Relaxed structures from a DFT study of the reaction Si-CH3 + HBr → Si-Br + CH4 of one molecule with one Si-CH3 bond in porous organosilicate glass (SiCOH) with two methyl groups to three Si (modelled as Si27C18O45H54)

They can include metastable forms, forms that only their symmetry keeps from distorting, and reference structures, such as a clean host or a free molecule. Many lattices were held, and may come from another functional. Learned potentials proposed many of the starting structures, and made any amorphous part.

A cell of the film with the gas or its products, at a minimum along the reaction's path (1 Br, 18 C, 55 H, 45 O and 27 Si atoms), relaxed in r2SCAN+rVV10:
146
Lattice="13.1147 -0.3886 -0.0922 -0.3884 13.3201 0.3641 -0.1153 0.3827 12.5071" pbc="T T T"
O 9.91 -0.162 -0.054
O 3.186 1.146 0.142
C 10.578 10.496 0.316
H 11.513 9.929 0.379
Si 10.902 12.309 0.386
Si 8.421 -0.156 0.595
O 0.831 5.205 0.619
Si 2.079 11.18 0.635
H 11.514 2.961 0.966
O 8.064 1.362 1.064
Si 2.271 5.783 1.104
O 1.697 9.738 1.23
H 9.937 10.188 1.15
H 7.901 4.421 1.42
H 6.246 3.8 1.549
Si 3.213 0.466 1.6
H 3.423 3.698 1.67
O 2.515 12.197 1.821
O 11.687 12.69 1.768
O 1.961 7.178 1.857
C 7.209 3.871 2.065
O 4.679 0.654 2.238
C 3.143 4.606 2.215
H 4.527 8.848 2.183
O 8.053 12.198 2.273
Si 7.863 2.2 2.439
Si 2.107 8.683 2.4
H 6.824 9.409 2.379
O 2.127 1.192 2.55
H 4.057 5.051 2.623
H 2.498 4.304 3.046
H 7.066 4.446 2.984
C 3.815 9.003 3.001
O 9.307 2.292 3.198
H 8.317 9.312 3.326
C 7.287 9.688 3.33
O -0.348 11.135 3.264
Si 11.938 12.137 3.259
O 6.877 1.379 3.446
H 3.939 10.029 3.364
Si 5.653 0.33 3.489
O 1.002 8.869 3.58
Si 7.321 11.51 3.554
O 5.816 12.132 3.7
H 4.087 8.319 3.813
O 0.022 0.301 3.856
H 11.29 6.547 3.943
Si 1.336 1.232 3.953
O 10.548 11.865 4.023
H 6.745 9.185 4.135
O 0.864 2.74 4.309
Si 0.327 10.126 4.334
Si 9.984 2.14 4.648
O 11.425 2.839 4.599
H 9.907 7.344 4.719
O 4.882 0.503 4.887
H 2.741 6.286 4.904
C 10.822 6.772 4.907
O 8.125 11.893 4.919
O 10.111 0.611 5.12
O 1.467 10.954 5.134
O 2.268 0.712 5.154
Si 12.885 2.875 5.321
O 12.323 9.168 5.255
Si 9.647 12.311 5.305
H 10.542 5.823 5.374
O 0.081 4.814 5.742
Si 3.647 0.355 5.926
H 3.042 4.835 5.863
C 2.693 5.873 5.918
Si 11.964 7.744 5.963
Br 8.746 3.212 6.146
O 0.262 7.36 6.334
H 2.508 8.539 6.262
Si 0.963 5.91 6.548
H 12.766 0.789 6.646
H 3.386 6.43 6.554
H 4.032 9.379 6.596
Si 2.105 10.9 6.632
H 10.061 10.429 6.819
C 10.243 11.507 6.843
O 3.158 12.128 6.783
C 12.924 1.852 6.854
C 2.98 9.299 6.89
H 11.326 11.647 6.941
H 3.871 2.511 7.089
H 8.223 0.276 7.243
H 6.281 12.823 7.215
C 3.879 1.454 7.376
O 11.271 8.089 7.393
H 0.773 2.341 7.457
H 12.146 2.178 7.554
O 0.855 11.105 7.66
H 9.765 11.927 7.732
H 4.832 1.251 7.873
H 2.927 8.949 7.925
C 7.005 13.013 8.009
H 3.074 1.29 8.101
O 0.94 5.564 8.141
H 7.368 12.061 8.4
H 6.923 0.256 8.453
H 4.81 10.285 8.86
H 4.783 7.366 9.05
Si 11.588 8.113 8.987
Si 0.526 10.912 9.23
O 12.522 9.391 9.345
O 12.379 6.753 9.384
H 4.596 11.94 9.43
H 4.485 5.69 9.528
H 2.691 3.686 9.591
Si 0.579 6.216 9.581
H 9.366 7.358 9.674
H 9.466 9.127 9.66
C 4.712 10.902 9.758
O -0.035 12.309 9.83
C 4.636 6.703 9.91
C 10.008 8.211 9.916
H 4.079 2.67 10.037
O 1.888 10.494 9.978
O 1.82 7.128 10.082
H 5.646 10.831 10.322
C 3.244 3.256 10.433
H 5.56 6.711 10.497
O 1.415 1.076 10.627
O 0.287 4.997 10.589
Si 3.286 10.387 10.791
Si 3.208 7.285 10.919
H 7.046 0.288 10.998
H 3.659 4.076 11.029
H 10.187 8.21 10.996
Si 0.062 13.12 11.224
O 3.43 8.851 11.298
Si 2.155 2.239 11.501
O 11.708 13.181 11.636
H 11.079 2.924 11.785
H 9.959 10.606 11.89
H 6.939 11.949 11.904
Si 0.113 4.46 12.121
O 3.192 11.373 12.094
C 6.681 12.958 12.242
O 1.026 3.119 12.254
H 10.856 4.595 12.342
O 3.098 6.44 12.302
C 11.482 3.702 12.441
O 0.673 12.153 12.374
H 5.671 12.924 12.666

A cell of the film after the reaction, with the volatile product taken out (1 Br, 17 C, 51 H, 45 O and 27 Si atoms), relaxed in r2SCAN+rVV10:
141
Lattice="13.1147 -0.3886 -0.0922 -0.3884 13.3201 0.3641 -0.1153 0.3827 12.5071" pbc="T T T"
O 3.187 1.155 0.143
C 10.531 10.528 0.271
H 11.455 9.946 0.358
Si 10.884 12.334 0.392
Si 8.43 -0.084 0.583
O 0.877 5.232 0.574
Si 2.103 11.186 0.641
H 11.529 3.027 0.94
O 8.089 1.431 1.074
Si 2.316 5.791 1.082
H 9.853 10.209 1.071
O 1.743 9.739 1.237
H 7.943 4.488 1.511
Si 3.201 0.481 1.603
H 3.446 3.688 1.621
H 6.282 3.873 1.59
O 2.545 12.204 1.825
O 11.631 12.675 1.803
O 2.011 7.176 1.857
C 7.235 3.923 2.125
C 3.165 4.587 2.18
O 4.65 0.713 2.263
H 4.551 8.85 2.274
H 6.846 9.456 2.284
O 8.076 12.255 2.251
Si 2.125 8.68 2.411
O 2.08 1.183 2.531
Si 7.874 2.239 2.466
H 4.075 5.015 2.612
H 2.506 4.272 2.996
H 7.078 4.472 3.059
C 3.811 9.008 3.067
O 9.308 2.309 3.244
C 7.292 9.723 3.246
O 12.749 10.721 3.161
H 8.322 9.348 3.256
Si 11.915 12.107 3.282
O 6.874 1.399 3.443
H 3.92 10.037 3.425
Si 5.651 0.349 3.48
Si 7.316 11.541 3.501
O 0.982 8.842 3.558
O 5.808 12.157 3.623
O 0.013 0.265 3.874
H 4.057 8.33 3.892
Si 1.322 1.206 3.954
H 11.265 6.425 3.996
H 6.736 9.209 4.035
O 10.547 11.809 4.077
O 0.848 2.708 4.332
Si 0.295 10.088 4.32
Si 9.98 2.123 4.692
O 11.418 2.831 4.662
H 2.703 6.292 4.82
H 9.866 7.193 4.777
O 4.911 0.473 4.9
O 8.088 11.908 4.888
C 10.81 6.67 4.962
O 10.119 0.584 5.121
O 2.29 0.686 5.126
O 1.425 10.908 5.142
O 12.276 9.115 5.216
Si 9.609 12.288 5.319
Si 12.889 2.85 5.359
H 10.584 5.728 5.47
O 0.098 4.787 5.774
H 3.048 4.843 5.766
C 2.697 5.879 5.835
Si 3.656 0.315 5.913
Si 11.948 7.704 5.963
Br 8.73 3.14 6.217
O 0.261 7.344 6.324
H 2.476 8.509 6.278
H 3.413 6.438 6.443
Si 0.992 5.907 6.53
H 3.993 9.343 6.648
Si 2.075 10.874 6.633
H 12.827 0.758 6.678
O 3.153 12.082 6.748
H 9.978 10.4 6.839
C 12.942 1.826 6.891
C 2.934 9.267 6.917
C 10.094 11.487 6.894
H 3.847 2.452 7.119
H 11.148 11.691 7.116
C 3.885 1.39 7.382
O 11.277 8.082 7.395
H 0.78 2.349 7.508
H 12.143 2.122 7.58
O 0.839 11.124 7.67
H 9.494 11.865 7.728
H 4.856 1.199 7.852
H 2.857 8.916 7.951
H 3.103 1.194 8.124
O 1.033 5.587 8.128
H 4.792 10.348 8.823
H 4.804 7.39 9.025
Si 11.61 8.095 8.986
Si 0.525 10.914 9.241
O 12.42 6.738 9.354
O 12.537 9.376 9.352
H 4.616 11.993 9.438
H 4.506 5.714 9.503
H 2.7 3.671 9.573
Si 0.633 6.223 9.563
H 9.41 7.304 9.698
H 9.482 9.074 9.69
C 4.72 10.944 9.736
C 4.665 6.726 9.885
C 10.041 8.165 9.936
O -0.052 12.296 9.86
H 4.083 2.653 10.024
O 1.899 10.508 9.975
O 1.85 7.151 10.093
H 5.661 10.841 10.284
C 3.253 3.246 10.417
H 5.595 6.73 10.462
O 1.427 1.066 10.628
O 0.338 4.991 10.555
Si 3.304 10.415 10.778
Si 3.25 7.31 10.91
H 7.053 0.371 10.984
H 3.673 4.07 11.004
H 10.233 8.164 11.013
Si 0.069 13.118 11.247
O 3.472 8.879 11.278
Si 2.162 2.239 11.493
O 11.728 13.204 11.67
H 11.088 2.988 11.761
H 9.949 10.668 11.818
H 6.9 12.031 11.913
Si 0.145 4.48 12.093
O 3.205 11.394 12.084
O 1.031 3.124 12.242
C 6.672 13.052 12.237
H 10.899 4.666 12.307
O 3.158 6.466 12.295
O 9.799 0.281 12.43
C 11.505 3.761 12.413
O 0.683 12.153 12.398
H 5.664 13.051 12.665

A cell of the film after the reaction, with the volatile product taken out (1 Br, 17 C, 51 H, 45 O and 27 Si atoms), relaxed in r2SCAN+rVV10:
141
Lattice="13.1147 -0.3886 -0.0922 -0.3884 13.3201 0.3641 -0.1153 0.3827 12.5071" pbc="T T T"
O 3.198 1.132 0.161
H 11.506 9.94 0.341
C 10.583 10.523 0.259
Si 10.938 12.328 0.373
O 0.82 5.202 0.527
Si 8.513 0.025 0.633
Si 2.112 11.171 0.659
H 11.481 2.963 0.811
Si 2.248 5.759 1.069
H 9.907 10.209 1.062
O 1.72 9.729 1.245
O 8.413 1.489 1.335
H 6.047 3.489 1.397
H 7.543 4.441 1.445
Si 3.195 0.464 1.623
H 3.349 3.654 1.659
O 1.926 7.152 1.82
O 11.713 12.667 1.773
O 2.537 12.187 1.85
C 6.892 3.782 2.028
H 4.539 8.719 2.149
O 8.019 12.195 2.148
C 3.062 4.562 2.2
H 6.799 9.408 2.168
O 4.644 0.698 2.287
Si 2.118 8.643 2.389
O 2.069 1.169 2.542
Si 7.812 2.303 2.603
H 3.967 4.991 2.643
H 6.502 4.353 2.877
H 2.383 4.265 3.005
C 3.841 8.909 2.971
H 8.294 9.287 3.11
C 7.263 9.658 3.126
O -0.319 11.081 3.228
Si 11.953 12.072 3.25
H 4.003 9.936 3.317
Si 7.29 11.471 3.409
Si 5.639 0.272 3.49
O 6.876 1.308 3.494
O 9.044 2.757 3.568
O 1.035 8.825 3.588
O 5.784 12.086 3.579
H 4.097 8.229 3.791
O 0.022 0.214 3.892
H 6.724 9.129 3.916
Si 1.303 1.195 3.962
O 10.558 11.747 3.987
H 11.157 6.402 4.12
O 0.784 2.688 4.311
Si 0.322 10.073 4.32
O 11.374 2.871 4.716
O 10.035 0.602 4.775
Si 9.921 2.198 4.793
H 2.704 6.327 4.771
O 8.09 11.813 4.787
O 4.89 0.349 4.907
H 9.82 7.231 4.941
O 2.288 0.727 5.144
C 10.758 6.689 5.098
O 12.278 9.107 5.19
O 1.429 10.906 5.162
Si 9.591 12.298 5.175
Si 12.87 2.869 5.36
H 10.532 5.77 5.648
O 0.118 4.806 5.735
H 3.054 4.866 5.696
C 2.709 5.903 5.781
Si 3.639 0.311 5.937
Si 11.962 7.734 6.008
O 0.274 7.358 6.331
H 2.552 8.506 6.279
H 3.434 6.452 6.387
Si 1.013 5.921 6.497
H 4.046 9.41 6.569
H 12.789 0.798 6.706
Br 8.958 2.803 6.698
Si 2.064 10.85 6.659
C 10.105 11.667 6.819
O 3.065 12.113 6.846
C 12.951 1.864 6.902
C 3.008 9.285 6.892
H 9.998 10.579 6.87
H 11.16 11.897 7.005
H 3.972 2.482 7.052
C 3.939 1.431 7.358
H 0.813 2.355 7.478
O 11.361 8.18 7.452
H 12.192 2.194 7.619
H 9.514 12.117 7.623
O 0.803 10.984 7.685
H 4.893 1.195 7.84
H 3 8.938 7.93
H 3.143 1.316 8.102
O 1.079 5.574 8.088
H 4.896 10.305 8.913
Si 11.667 8.083 9.045
H 4.843 7.376 9.079
O 12.444 6.686 9.332
Si 0.569 10.867 9.278
Si 0.669 6.187 9.53
O 12.616 9.32 9.506
H 2.778 3.665 9.597
H 4.559 5.699 9.559
H 4.791 11.933 9.588
H 9.471 7.256 9.728
H 9.52 9.026 9.742
C 4.828 10.871 9.846
O -0.003 12.275 9.845
C 4.695 6.714 9.94
C 10.089 8.122 9.982
O 1.99 10.538 9.962
H 4.147 2.636 10.067
O 1.873 7.122 10.075
C 3.311 3.23 10.448
H 5.743 10.69 10.419
O 0.387 4.934 10.5
H 5.612 6.734 10.536
O 1.476 1.05 10.609
Si 3.352 10.388 10.826
Si 3.249 7.28 10.931
H 7.127 1 11.13
H 3.722 4.046 11.052
H 10.271 8.11 11.061
Si 0.111 13.107 11.226
O 3.45 8.845 11.327
Si 2.196 2.218 11.494
H 11.122 2.892 11.628
O 11.767 13.198 11.638
H 6.747 12.569 11.747
H 9.995 10.663 11.809
C 7.061 0.215 11.891
Si 0.142 4.432 12.034
H 10.874 4.574 12.139
O 3.237 11.365 12.132
O 1.05 3.095 12.227
C 11.494 3.684 12.284
O 3.125 6.42 12.304
H 6.07 0.275 12.355
O 9.854 0.276 12.436
O 0.716 12.147 12.385

A cell of the film after the gas was taken out (18 C, 54 H, 45 O and 27 Si atoms), relaxed in r2SCAN+rVV10:
144
Lattice="13.1147 -0.3886 -0.0922 -0.3884 13.3201 0.3641 -0.1153 0.3827 12.5071" pbc="T T T"
O 9.848 -0.291 -0.063
O 3.107 1.011 0.141
C 10.495 10.356 0.336
H 11.427 9.783 0.395
Si 10.83 12.167 0.415
O 0.796 5.052 0.626
Si 2.042 11.04 0.65
H 11.441 2.877 1.009
Si 7.976 13.073 0.962
O 8.047 1.275 1.075
Si 2.234 5.635 1.106
H 9.854 10.045 1.168
O 1.671 9.598 1.25
H 6.305 3.755 1.505
H 7.977 4.343 1.454
Si 3.128 0.344 1.604
H 3.389 3.55 1.67
O 2.478 12.065 1.829
O 11.585 12.542 1.814
O 1.927 7.032 1.858
C 7.246 3.802 2.062
C 3.108 4.458 2.215
H 4.487 8.691 2.228
O 4.579 0.584 2.257
O 7.987 12.094 2.267
Si 2.065 8.533 2.414
H 6.766 9.31 2.428
O 2.008 1.043 2.533
Si 7.855 2.113 2.453
H 4.022 4.902 2.624
H 2.461 4.157 3.045
H 7.072 4.378 2.977
C 3.766 8.851 3.037
O 12.661 10.553 3.154
O 9.269 2.16 3.25
Si 11.853 11.955 3.291
O 6.8 1.325 3.424
H 8.236 9.233 3.412
C 7.209 9.613 3.38
H 3.886 9.88 3.393
Si 5.584 0.268 3.483
O 0.945 8.704 3.583
Si 7.247 11.441 3.561
O 5.742 12.07 3.679
Si 1.235 1.085 3.949
H 4.028 8.172 3.856
H 11.3 6.308 3.975
O 10.479 11.674 4.08
H 6.645 9.135 4.187
O 0.688 2.575 4.26
Si 0.244 9.956 4.322
O -0.41 13.396 4.262
Si 9.864 2.036 4.76
O 11.293 2.803 4.762
H 9.871 7.019 4.754
O 4.843 0.442 4.9
C 10.827 6.518 4.94
O 8.036 11.857 4.922
H 2.77 6.169 4.976
O 10.13 0.481 5.141
O 2.223 0.659 5.146
O 1.367 10.815 5.115
O 12.25 8.981 5.245
Si 12.805 2.754 5.341
Si 9.575 12.198 5.334
H 10.628 5.556 5.42
O 0.112 4.677 5.732
H 8.547 3.856 5.751
Si 3.591 0.253 5.912
H 7.743 2.291 5.967
C 8.714 2.799 5.981
H 3.065 4.728 5.951
C 2.701 5.761 5.99
Si 11.926 7.562 5.976
H 2.411 8.412 6.294
O 0.241 7.217 6.37
H 3.947 9.261 6.536
Si 0.954 5.768 6.575
H 3.369 6.331 6.641
Si 2.031 10.789 6.601
H 12.697 0.678 6.681
O 3.096 12.009 6.705
H 9.941 10.28 6.821
C 12.928 1.731 6.873
C 2.908 9.192 6.875
C 10.061 11.365 6.896
H 9.116 2.736 6.998
H 11.117 11.561 7.117
H 3.834 2.35 7.182
C 3.831 1.281 7.413
H 0.82 2.169 7.392
O 11.215 7.923 7.393
H 12.232 2.095 7.637
O 0.805 11.027 7.651
H 9.466 11.728 7.74
H 4.785 1.041 7.896
H 2.899 8.878 7.923
H 3.03 1.091 8.136
O 0.897 5.401 8.164
H 4.766 10.182 8.858
H 4.694 7.25 9.034
Si 11.557 7.966 8.982
Si 0.497 10.783 9.218
O 12.55 9.205 9.311
O 12.304 6.581 9.382
H 4.398 5.569 9.499
H 2.584 3.544 9.588
Si 0.513 6.059 9.595
H 4.697 11.803 9.557
H 9.326 7.288 9.706
H 9.476 9.053 9.671
C 4.722 10.736 9.8
C 4.554 6.579 9.889
C 9.995 8.125 9.931
O 1.885 10.412 9.945
O -0.12 12.138 9.858
H 3.983 2.544 10.036
O 1.738 6.988 10.104
C 3.143 3.122 10.43
H 5.644 10.537 10.353
H 5.483 6.58 10.468
O 1.347 0.915 10.627
O 0.216 4.843 10.604
Si 3.254 10.259 10.797
Si 3.138 7.151 10.92
H 6.981 0.25 11.008
H 3.549 3.948 11.024
H 10.186 8.128 11.008
Si 0 12.959 11.246
O 3.351 8.717 11.299
Si 2.067 2.091 11.5
O 11.656 13.027 11.676
H 10.983 2.824 11.837
H 9.873 10.478 11.908
H 6.819 11.896 11.901
Si 0.044 4.316 12.14
O 3.152 11.237 12.103
C 6.6 12.912 12.247
O 0.925 2.954 12.257
O 3.056 6.298 12.3
H 10.803 4.508 12.371
O 0.628 11.999 12.392
C 11.408 3.602 12.478
H 5.592 12.91 12.677

A cell of the film with the gas or its products, at a minimum along the reaction's path (1 Br, 18 C, 55 H, 45 O and 27 Si atoms), relaxed in r2SCAN+rVV10:
146
Lattice="13.1147 -0.3886 -0.0922 -0.3884 13.3201 0.3641 -0.1153 0.3827 12.5071" pbc="T T T"
O 3.064 1.01 0.12
C 11.478 3.204 0.086
O 9.466 13.02 0.308
H 11.32 9.712 0.429
C 10.406 10.316 0.413
Si 10.805 12.116 0.439
Si 8.377 -0.194 0.613
O 0.806 4.951 0.706
Si 2.062 11.01 0.672
O 8.123 1.351 1.056
H 11.424 2.846 1.12
Si 2.227 5.591 1.16
O 1.711 9.583 1.316
H 9.806 10.043 1.289
H 6.528 3.944 1.506
H 8.237 4.415 1.498
Si 3.127 0.351 1.585
H 3.44 3.555 1.777
O 2.511 12.066 1.818
O 11.585 12.49 1.825
O 1.874 7.002 1.871
C 7.459 3.911 2.08
O 4.582 0.64 2.209
C 3.139 4.472 2.297
H 4.486 8.565 2.325
O 7.98 12.176 2.301
Si 7.942 2.177 2.444
O 2.008 1.026 2.534
Si 2.054 8.486 2.463
H 6.72 9.41 2.456
H 4.046 4.949 2.685
H 7.309 4.477 3.005
H 2.507 4.179 3.142
C 3.753 8.746 3.119
O 12.63 10.515 3.212
O 9.332 2.112 3.283
Si 11.841 11.932 3.314
Si 5.591 0.387 3.449
O 6.802 1.443 3.355
C 7.162 9.702 3.413
H 8.18 9.299 3.454
H 3.894 9.773 3.475
O 0.921 8.673 3.62
Si 7.231 11.527 3.594
O 5.738 12.181 3.71
H 11.57 6.368 3.829
H 3.982 8.064 3.945
Si 1.24 1.064 3.952
O 10.462 11.686 4.107
H 6.588 9.235 4.217
O 0.69 2.551 4.272
O -0.406 13.376 4.265
Si 0.261 9.944 4.369
H 10.053 7.011 4.495
C 10.992 6.508 4.749
Si 9.897 2.033 4.806
O 11.316 2.82 4.826
O 4.849 0.634 4.856
O 8.026 11.941 4.952
O 2.225 0.63 5.15
H 10.759 5.515 5.145
H 2.868 6.128 5.14
O 1.412 10.81 5.104
O 10.186 0.487 5.217
Si 12.839 2.733 5.376
O 12.318 8.979 5.359
Si 9.574 12.215 5.37
H 8.548 3.858 5.761
O 0.182 4.647 5.77
Si 3.634 0.279 5.869
Si 11.972 7.498 5.942
H 7.745 2.29 5.953
C 8.714 2.8 5.991
H 3.131 4.706 6.15
C 2.755 5.736 6.157
H 2.494 8.434 6.241
O 0.269 7.178 6.44
O 3.267 12 6.54
H 4.03 9.242 6.596
Si 2.152 10.822 6.555
H 12.724 0.651 6.705
Si 0.984 5.729 6.661
H 3.386 6.322 6.829
H 9.839 10.251 6.806
C 12.968 1.701 6.9
Br 7.852 7.418 6.892
C 2.969 9.196 6.863
C 10.028 11.324 6.911
H 9.09 2.738 7.018
H 9.283 7.554 7.089
H 11.093 11.455 7.132
H 3.769 2.299 7.269
O 11.11 7.735 7.326
C 3.819 1.218 7.435
H 0.865 2.126 7.41
H 12.282 2.068 7.672
O 1.01 11.187 7.663
H 9.454 11.696 7.766
H 4.781 0.997 7.908
H 2.884 8.869 7.904
H 3.024 0.946 8.139
O 0.853 5.352 8.242
Si 11.562 7.951 8.898
H 4.818 10.031 8.92
O 12.621 9.167 8.973
H 4.681 7.186 9.078
Si 0.561 10.762 9.153
O 12.276 6.589 9.401
H 4.586 11.707 9.43
H 4.295 5.507 9.478
H 2.455 3.502 9.553
H 9.57 9.207 9.575
Si 0.465 6.041 9.658
H 9.351 7.468 9.83
C 4.694 10.679 9.792
C 4.503 6.491 9.906
C 10.069 8.29 9.903
O -0.134 12.027 9.884
H 3.883 2.544 10.001
O 1.86 10.293 9.977
O 1.698 6.956 10.171
C 3.028 3.1 10.395
H 5.614 10.626 10.381
H 5.431 6.421 10.481
O 1.306 0.837 10.624
O 0.119 4.857 10.685
Si 3.247 10.189 10.812
H 6.99 0.277 11.02
H 3.414 3.939 10.983
Si 3.117 7.093 10.961
H 10.347 8.407 10.955
O 3.368 8.656 11.336
Si -0.017 12.867 11.262
Si 1.993 2.046 11.48
O 11.631 12.915 11.68
H 10.899 2.828 11.955
H 9.718 10.44 12.024
H 6.749 11.939 11.985
O 3.147 11.187 12.102
O 0.827 2.877 12.234
Si -0.01 4.271 12.204
O 3.035 6.244 12.344
C 6.583 12.978 12.287
O 0.629 11.938 12.422
H 10.773 4.506 12.521
H 5.58 13.044 12.722

A cell of the film with the gas or its products, at a minimum along the reaction's path (1 Br, 18 C, 55 H, 45 O and 27 Si atoms), relaxed in r2SCAN+rVV10:
146
Lattice="13.1147 -0.3886 -0.0922 -0.3884 13.3201 0.3641 -0.1153 0.3827 12.5071" pbc="T T T"
O 9.833 -0.157 0.118
O 3.102 1.006 0.347
H 11.329 9.865 0.398
C 10.412 10.462 0.358
Si 10.786 12.253 0.574
O 0.841 5.108 0.702
H 12.182 7.345 0.701
Si 8.335 -0.205 0.75
Si 1.977 11.06 0.856
H 11.44 2.989 1.036
H 9.739 10.097 1.142
Si 2.264 5.674 1.243
H 10.566 6.775 1.22
O 7.936 1.275 1.292
O 1.621 9.601 1.429
C 11.55 7.107 1.56
H 3.445 3.585 1.726
Si 3.056 0.352 1.816
H 6.203 3.729 1.845
H 7.872 4.325 1.81
O 11.518 12.526 2.007
H 12.022 6.313 2.141
O 1.93 7.034 2.051
O 2.387 12.074 2.053
H 11.433 7.995 2.184
C 3.108 4.444 2.317
H 6.762 9.276 2.342
C 7.147 3.754 2.398
H 4.446 8.77 2.424
O 7.988 12.075 2.37
O 4.479 0.578 2.526
Si 2.029 8.543 2.598
O 1.904 1.077 2.688
Si 7.766 2.053 2.71
H 3.982 4.877 2.813
H 2.423 4.066 3.084
C 3.718 8.894 3.232
H 6.978 4.288 3.338
C 7.184 9.533 3.318
O 12.624 10.547 3.332
H 8.213 9.157 3.353
O 9.192 2.067 3.485
Si 11.794 11.939 3.479
H 3.814 9.917 3.611
Si 7.204 11.348 3.598
Si 5.533 0.145 3.671
O 6.734 1.22 3.669
O 5.696 11.978 3.694
O 0.9 8.692 3.763
H 3.991 8.2 4.035
Si 1.19 1.055 4.136
H 6.611 9.009 4.088
O 10.431 11.629 4.272
O 12.644 12.996 4.358
Si 0.168 9.924 4.497
O 0.678 2.532 4.555
H 2.316 6.115 4.772
Si 9.772 1.91 4.998
O 11.24 2.589 4.986
O 7.944 11.695 5.004
O 4.841 0.161 5.123
Br 10.214 6.473 5.191
O 2.232 0.554 5.255
O 9.946 0.343 5.383
O 12.116 8.936 5.357
O 1.251 10.747 5.373
Si 9.449 12.068 5.498
Si 12.723 2.601 5.622
H 2.861 4.741 5.738
C 2.455 5.757 5.797
H 8.554 3.79 6.016
Si 3.547 0.138 6.1
O -0.07 4.526 6.103
H 7.67 2.26 6.208
C 8.663 2.721 6.225
Si 11.794 7.613 6.216
H 3.195 6.391 6.291
O 0.017 7.119 6.445
H 3.667 9.066 6.563
Si 0.837 5.725 6.671
H 12.705 0.462 6.867
H 2.101 8.3 6.881
H 9.719 10.104 6.945
Si 1.886 10.719 6.869
C 9.867 11.182 7.05
O 2.938 11.943 7.012
C 12.86 1.519 7.11
H 3.841 2.312 7.222
H 9.066 2.62 7.238
C 2.756 9.126 7.168
H 10.916 11.347 7.322
C 3.813 1.261 7.528
H 0.732 2.002 7.668
O 11.242 8.059 7.659
H 12.116 1.799 7.864
O 0.632 10.922 7.896
H 9.242 11.54 7.875
H 4.763 1.032 8.024
H 3.023 8.99 8.218
H 3.011 1.14 8.265
O 1.054 5.55 8.275
H 4.675 10.437 8.998
H 4.72 7.274 9.174
Si 11.545 7.963 9.26
O 12.359 6.586 9.521
Si 0.403 10.788 9.49
H 4.429 5.613 9.706
Si 0.609 6.121 9.724
O 12.463 9.223 9.708
H 2.695 3.513 9.761
H 4.575 12.01 9.794
H 9.374 7.076 9.939
H 9.368 8.847 9.913
C 4.642 10.933 9.972
C 4.593 6.636 10.056
O -0.19 12.179 10.069
H 4.061 2.482 10.242
C 9.961 7.967 10.18
O 1.825 10.464 10.172
O 1.778 7.081 10.295
H 5.586 10.734 10.486
C 3.228 3.085 10.616
H 5.531 6.656 10.62
O 0.346 4.854 10.68
O 1.377 0.918 10.807
Si 3.224 10.356 10.986
H 6.974 0.318 11.143
Si 3.192 7.238 11.088
H 3.646 3.908 11.208
H 10.134 7.987 11.26
O 3.413 8.809 11.441
Si -0.025 13.01 11.449
Si 2.107 2.093 11.676
H 11.036 2.899 11.864
H 9.82 10.666 11.895
O 11.66 13.154 11.886
H 6.898 11.961 11.974
Si 0.106 4.36 12.22
O 3.101 11.293 12.32
O 0.967 2.991 12.393
H 10.869 4.601 12.35
C 6.617 12.947 12.356
C 11.452 3.686 12.501
O 3.118 6.401 12.478
O 0.566 12.021 12.592
H 5.606 12.873 12.77
